PBEsol gives TiNiCo2Al10 (I4/mmm) (remark: doubtful: the cell and its end members may not have kept one structure) a mixing enthalpy with respect to P4/mmm TiCoAl5 and P4/mmm NiCoAl5 of 25.95 meV atom⁻¹.